Ni2In3/4H-SiC(0001) stack by r2SCAN with HSE06 band edges (remark: this method failed its lab check) → electron Schottky barrier 1.19 eV, hole Schottky barrier 1.94 eV
TiNi3/indium arsenide (100) stack by r2SCAN with HSE06 band edges (remark: this method failed its lab check) → electron Schottky barrier -0.33 eV, hole Schottky barrier 0.58 eV
VIr/α-Ga2O3(11-20) stack by r2SCAN with HSE06 band edges (remark: this method failed its lab check) → electron Schottky barrier 0.88 eV, hole Schottky barrier 3.75 eV
niobium phosphide (103) (I4_1md) contact on cadmium chloride (0001) (R-3m) by r2SCAN+rVV10 with HSE06 band edges (remark: this method failed a lab check: a barrier's change between two metals on one substrate) → electron Schottky barrier 0.80 eV, hole Schottky barrier 4.06 eV